{"formula": "Ag2Au9Ga4", "sg": "P-3m1, #164", "xc": "DFT (r2SCAN)", "calculated Eg [eV]": 0.00}
{"formula": "TlGd(SeO4)2", "sg": "P-3m1, #164", "xc": "hybrid DFT (HSE06)", "calculated Eg [eV]": 5.54}
{"formula": "Na3OCl", "sg": "Pm-3m", "xc": "hybrid DFT (HSE06)", "calculated Eg [eV]": 3.58}
{"formula": "Tl5LaSe4", "sg": "C2/m", "xc": "r2SCAN+rVV10", "calculated Eg [eV]": 0.66}